Calculated properties

Ga1 Rh4 Ti5 (P4/mmm, tetragonal) was studied in r2SCAN meta-GGA, where its mean atoms-in-molecules (AIM) charge on Ti equals 1.36 e, its mean atoms-in-molecules (AIM) charge on Rh equals -1.47 e and its mean atoms-in-molecules (AIM) charge on Ga equals -0.92 e.